formula & space group & case & method & remark & result \\
\hline
CdHg5SeTe5 & P1, triclinic & - & r2SCAN & - & unit-cell parameter a 4.599 Å; unit-cell parameter b 7.974 Å; lattice parameter c 12.18 Å \\
Nb2MoAl9 & C2/m, monoclinic & - & PBEsol & doubtful: a reported test of magnetic order or of stability may not show what is said of it & near-Fermi-level density of states (DOS, window half-width ≈ 0.4 eV) 0.274 states/eV per atom; maximum local spin moment 0.305 Bohr magnetons \\
InGa2AlP4 & I-4, tetragonal & neutral gallium on the indium site (Ga(In)), 40-atom cell & HSE06 & - & computed widest gap in the density of states around EF 2.362 eV; computed energy gap between occupied and unoccupied states 2.362 eV \\
GaAl2BP4 & P3m1, trigonal & neutral gallium on the phosphorus site (Ga(P)) (next to 1 B), 32-atom cell, from the pure elements & PBEsol & - & ΔEf 2.13 eV \\
YSc2Cu & - & (110)-cut slab, about 8 Å thick (on the ordered crystal's own axes), with Hf for the outermost Sc & MS0 & - & total magnetic moment per atom 0.17 μB per atom \\
Mg2PbS3 & - & (11-20)-cut slab, about 8 Å thick (on the ordered crystal's own axes), with Zn for the outermost Pb & PBEsol & - & conduction band minimum below the vacuum level 4.37 eV \\
CsRbPdSe2 & Imm2, orthorhombic & (010) surface, 19.0 Å film & r2SCAN & - & computed minimum direct band gap 0.779 eV \\
Zn2Ge3O8 & C2/m, monoclinic & (100) surface, 4.8 Å film & GW (G0W0 from PBE) & - & computed band-gap energy 5.66 eV \\
TaV2Ru & F-43m & neutral Ta vacancy, 32-atom cell, from the pure elements & r²SCAN+SOC & - & ΔEf 3.65 eV \\
CdHg6Te7 & P1 & - & HSE06 & - & computed energy gap between occupied and unoccupied states 0.191 eV \\
Pt2CuZn & R-3m, rhombohedral & neutral copper-site vacancy (V(Cu)), 36-atom cell & BEEF-vdW & - & near-Fermi-level density of states (DOS, window half-width ≈ 0.4 eV) 0.475 states/eV per atom \\
Nb2Sn3S7Se3 & Cm, monoclinic & nanosheet, 2 layers & HISS & - & computed minimum direct band gap 0.530 eV \\
Ag9ZnIn2 & P4/mmm, tetragonal & neutral interstitial silver (Ag(i)), 24-atom cell & HSE03 & - & near-Fermi-level density of states (DOS, window half-width ≈ 0.4 eV) 0.248 states/eV per atom \\
CuInSn2 & P4/mmm, tetragonal & gallium-on-indium substitution (Ga(In)), 25% Ga & PBEsol+SOC & doubtful: the k-mesh, or the interpolation on it, may be too coarse & near-Fermi-level density of states (DOS, window half-width ≈ 0.4 eV) 0.413 states/eV per atom \\
NbPd3Zn2 & P4/mmm & - & PBEsol & - & ΔEf -0.51 eV/atom \\
SrAuAs & P-6m2, hexagonal & (11-20) surface, 4.4 Å film & HSE06 & - & IP 3.78 eV \\
Heusler TiFe2Al & - & neutral aluminum-site vacancy (V(Al)), 32-atom cell & r2SCAN & - & near-Fermi-level density of states (DOS, window half-width ≈ 0.4 eV) 0.576 states/eV per atom; spin polarisation of the electronic states near the Fermi level -44.44 %; total magnetization of the cell 11.18 Bohr magnetons; maximum local spin moment 1.986 Bohr magnetons \\
Sr2Ca & I4/mmm & - & PBEsol & - & computed band-gap energy 0.00 eV \\
WMo3P6As2 & Cm, monoclinic & silicon-on-phosphorus substitution (Si(P)) (site 2 of 6), 1 in 18 & SOGGA & - & near-Fermi-level density of states (DOS, window half-width ≈ 0.4 eV) 0.227 states/eV per atom \\
In2Ga3Sb5 & I-4m2 & (100) surface, 8.9 Å film & r2SCAN & - & specific surface energy 0.49 J m⁻² \\
Ba2TiNbO6 & P4/mmm & neutral Nb interstitial, 30-atom cell, from the pure elements & SevenNet-0 (machine-learned potential) & - & ΔEf 6.49 eV \\
GeSi4 & I4_1/amd, tetragonal & - & PET-OMAD-S (machine-learned potential) & - & cell volume per atom 20.5 Å³/atom \\
Li2SnI4 & P-1 & Bi substituting for Sn, 1 in 5 & PBEsol & doubtful: the cells may differ in a second way, such as a distortion that only some of them made, so their differences needn't come from the stated change & average of the 6 shortest interatomic distances from the doping site 3.259 Å; atomic volume change ΔΩ/Ω0 9.753 % \\
SrMg2Rh & R3m, rhombohedral & (11-20) surface, 11.5 Å film & r²SCAN+SOC & - & near-Fermi-level density of states (DOS, window half-width ≈ 0.2 eV) 0.521 states/eV per atom \\
Au3Ag2In & P2/m, monoclinic & - & r2SCAN & - & unit-cell parameter a 4.300 Å; unit-cell parameter b 7.776 Å; lattice parameter c 6.785 Å; ρ 14.07 g/cc; mean nearest-neighbour distance 2.881 Å; interaxial angle β in the conventional cell 106.6 ° \\
PtNiGe2 & P2_1/m, monoclinic & - & HSE06 & doubtful: it includes the strain energy of another functional's geometry & ΔEf -0.48 eV/atom \\
Hf4GaN2 & P2_1/m, monoclinic & neutral nitrogen on the gallium site (N(Ga)), 28-atom cell & HSE06 & - & near-Fermi-level density of states (DOS, window half-width ≈ 0.4 eV) 0.229 states/eV per atom \\
Pb4SnSSe4 & R3m & (11-20) surface, 4.3 Å film & PBEsol & - & IP 4.71 eV \\
Pd5BiAs & P4/mmm, tetragonal & neutral bismuth on the arsenic site (Bi(As)), 28-atom cell, from the pure elements & r2SCAN & - & ΔEf 1.45 eV \\
Sc2InN3 & P4/nmm & (001) surface, 13.6 Å film & r2SCAN & - & conduction band minimum below the vacuum level 3.65 eV \\
Bi4Al3GaO12 & P2, monoclinic & - & SevenNet-0 (machine-learned potential) & - & ΔEf -2.00 eV/atom \\
AgAu3Hg4SeS3 & P1, triclinic & - & r2SCAN & doubtful: it relaxed to a cell whose proportions differ from the given one's by over 8% & hole conductivity effective mass (directional harmonic mean) 0.394 mₑ; formation energy referenced to the P-1 phases of AgAu3Hg4S4 and AgAu3Hg4Se4 1.094 meV atom⁻¹ \\